r2SCAN+rVV10 run on fluorinated In2O3(111) (bixbyite), 3.4 bridging F per nm², after replacing each of 1.7 O per nm² with 2 F, 1.78 nm² slab cell finished: ⟨q_Bader⟩ before modification, surface In sites taking up 1 added F = 1.95 e, mean Bader charge of surface In bonded to 1 added F, after modification = 1.98 e, pre-modification mean length of intact back-bonds to F and O at surface In sites that receive 1 added F = 2.188 Å, average length of intact back bonds to F and O after modification, for surface In bonded to 1 added F = 2.191 Å